Computed values

compound; space group; theory; calculated band gap [eV]
Mg2Co2Ge; P4/mbm; PBEsol+SOC; 0.0